Computed values

Formula	Symmetry	Case	Functional	Quadrupole coupling eQVzz/h of ¹¹⁵In [MHz]	Net spin on the atom (in its Voronoi cell) [electrons]
bixbyite In2O3	Ia-3	N on O's site next to Zn on In's site, charge -1, spin 1/2, on the In site with 6 O at a mean 2.19 Å, about C1 symmetry, nucleus: In with 1 N at 2.11 Å and 5 O at 2.20 to 2.23 Å, 2.11 Å from the atom with the most spin	DD-PBE0 on HSE06 geometries	-215	-0.007